DFT results

crystal, space group, case, theory, result
Sr2CuO3, Immm, -, PET-OMAD-S (machine-learned potential), lowest zone-center optical phonon frequency (negative if imaginary) 117.4 1/cm
CaF6He2Sn, Fm-3m, -, r2SCAN, lowest zone-center optical phonon frequency (negative if imaginary) 39.90 1/cm; mean electronic dielectric constant ε_∞ 1.876; mean long-wavelength refractive index 1.370; refractive index difference n_e − n_o 0.000
CuTe4Zn3, P-43m, -1% biaxial strain in the (110) plane, r2SCAN, lowest zone-center optical phonon frequency (negative if imaginary) 58.06 1/cm
Ir2GaAl, P4/mmm, -, vdW-DF-cx, lowest zone-center optical phonon frequency (negative if imaginary) 90.00 1/cm
Cl4SeW, P-1, on the lattice of WSCl4, rVV10, lowest zone-center optical phonon frequency (negative if imaginary) 43.42 1/cm
C54 TiGe2, Fddd, "+2% biaxial strain in the (100) plane, other dimensions held", LDA, lowest zone-center optical phonon frequency (negative if imaginary) 88.88 1/cm
Ba2Ga2NbO10Ta, P-1, +2.4% biaxial strain in the (001) plane, r2SCAN, lowest zone-center optical phonon frequency (negative if imaginary) 62.32 1/cm; mean electronic dielectric constant ε_∞ 4.145; mean long-wavelength refractive index 2.036
Au2BaBi2, P21/m, -, PET-OMat-S (machine-learned potential), lowest zone-center optical phonon frequency (negative if imaginary) 26.10 1/cm
Cu2ZnBr4, P-42m, at 3 GPa, AM05, lowest zone-center optical phonon frequency (negative if imaginary) 43.26 1/cm
ordered Hg0.2Zn0.8Te, I-4m2, at 8 GPa, Stillinger-Weber (force field), lowest zone-center optical phonon frequency (negative if imaginary) 45.44 1/cm
AgCuHgSe2SnTe2, C2, +0.8% biaxial strain in the (010) plane, PET-OMat-S (machine-learned potential), lowest zone-center optical phonon frequency (negative if imaginary) 26.26 1/cm
CaZn4Si3, P4/mmm, -, PET-OMat-S (machine-learned potential), lowest zone-center optical phonon frequency (negative if imaginary) 42.80 1/cm